Computed values

## B2AsP [P3m1, trigonal], superlattice with a 2 + 2 repeat
GFN1-xTB (tight binding) results
atomic volume: 12.5 Å3/atom

## Al2CuIrRu2 [F222, orthorhombic]
PET-OMAD-S (machine-learned potential) results
atomic volume: 14.0 Å3/atom